Simulation summary

Calculations on Mn₄P₂Sc [No. 136] with r2SCAN+rVV10 (remark: doubtful: it includes the strain energy of another functional's geometry) yield a ΔH_f of -0.56 eV per atom.
With AM05, we obtain for the (100) facet of NiPt₂Zn [No. 139] (thickness t = 7.8 Å) a vacuum work function of 4.74 eV.
With hybrid DFT (HSE06), we obtain for the (010) facet of IrSiY₂ [No. 38] (thickness t = 8.3 Å) (remark: doubtful: it includes the strain energy of another functional's geometry) a surface energy γ of 1.36 J/m^2.
With DFT (LDA), we obtain for selenium-site bromine in SeTeY₂ [No. 160] (substitution level 1/7) (remark: doubtful: it includes the strain energy of another functional's geometry) a substitution energy of 1.63 eV.
With DFT (r2SCAN), we obtain for the (101) facet of In₃O₂Y₆ [No. 139] (thickness t = 13.7 Å) a mean nearest-neighbour distance of 2.554 Å, an extent of the slab's atomic coordinates along the surface normal of 12.78 Å and a separation of the closest pair of atoms of 2.244 Å.
With hybrid DFT (HSE06), we obtain for the (100) facet of B₂CY [No. 55] (thickness t = 10.0 Å) an electronic DOS in a window of about ±0.2 eV centered on the Fermi energy of 0.161 states/eV per atom.
Calculations on S₅Se₃VW₃ [No. 156] with PBEsol+DMFT yield a maximum PM-phase persistent d-shell moment of 0.514 μB and a highest instantaneous on-site magnetic moment of the d electrons of 1.843 μB.
Calculations on neutral fluorine in an interstitial position in Ba₂H₃I [No. 164] (supercell size: 24 atoms, reference: pure elements) with hybrid DFT (HSE06) yield a formation energy E_f of -2.71 eV.
Calculations on the (001) facet of FMg₂N [No. 141] (thickness t = 10.0 Å) with HSE12s yield a spectral absorptance of the suspended film at a wavelength of 589 nm of 0.000 % and a spectral absorptance of the suspended film at a wavelength of 193 nm of 6.990 %.
Calculations on SrPt3Si2 [P63/mmc] with hybrid DFT (HSE06) (remark: doubtful) yield an electronic DOS in a window of about ±0.4 eV centered on the Fermi energy of 0.364 states/eV per atom.
Calculations on a neutral arsenic-on-aluminum antisite defect (site 1 of 4) in Al₇As₈Ga [No. 38] (64-site supercell) with DFT-PBEsol yield a calculated largest gap near E_F of 0.529 eV and a calculated HOMO-LUMO energy gap ΔE_HL of 0.432 eV.
With DFT-PBEsol, we obtain for HoCu2Si2 [I4/mmm] an electronic DOS in a window of about ±0.4 eV centered on the Fermi energy of 1.106 states/eV per atom, a spin polarization near the Fermi level of -76.95 % and a largest local magnetic moment (spin contribution) of 3.670 μB. In the lab, it shows an ordered moment of 8.2 μB (for Ho).
Calculations on platinum-site gold in Nb₂PtSi₂ [No. 127] (substitution level 1/6) with DFT (LDA) yield an electronic DOS in a window of about ±0.4 eV centered on the Fermi energy of 0.569 states/eV per atom.
Calculations on PbZnSeTe [P3m1] with PET-OMat-S+D3(BJ) (machine-learned potential) yield a mean atomic volume of 30.9 Å3/atom.
Calculations on the (001) surface of VCr2 [I4/mmm] (4.3 Å film) with DFT (LDA) (remark: doubtful: it includes the strain energy of another functional's geometry) yield a surface energy γ of 4.27 J/m^2.
Calculations on Cd2Hg2Zn4SeS7 [Pm] with PET-OMAD-S (machine-learned potential) yield a mean atomic volume of 22.4 Å3/atom.